DFT results

* oxygen vacancy in TiN(001)/m-HfO2(010)/TiN(001) stack (+3.7 O/nm²), 4.7 Å from the electrode's outer plane at interface 2, in the monoclinic HfO2, at a site bonded to 3 Hf, 9.4×10¹³ per cm²: LAK (remark: one site in one model; only metastable here) equilibrium defect charge state at the electrode's Fermi level 1 e, number of electrons donated to the metal gate by the defect, Bader partitioning 0.55